DFT results

formula & symmetry & functional & remark & formation energy from the elements [eV/atom] \\
\hline
monoclinic Cu2ZnGeSe3Te & Cm & WC & doubtful: it includes the strain energy of another functional's geometry & -0.28 \\